Simulation summary

Compound; Symmetry; System; Method; Remark; Conduction band minimum below the vacuum level [eV]
Ga2Al3N5(100); C2/m, no. 12; 9.8 Å thick; LDA; -; 3.11
InGaTe3(001); P21/c, no. 14; 11.0 Å thick; HSE06; -; 4.07
CsAlTe2(101); I4/mcm, no. 140; 13.9 Å thick; r2SCAN; -; 2.16
InTaO3(010); C2/m, no. 12; 8.3 Å thick; r2SCAN; -; 2.76
LaCuO3(100); P21/c, no. 14; 12.8 Å thick; HSE06; -; 2.58
CuMnBiSe3(010); P21/m, no. 11; 7.9 Å thick; r2SCAN; not the ground state; 4.27
HgZnSe2; Cm; (010) surface, 8.3 Å film; HISS; -; 4.16
SrY2F8(001); C2, no. 5; 15.4 Å thick; HSE06; -; 1.08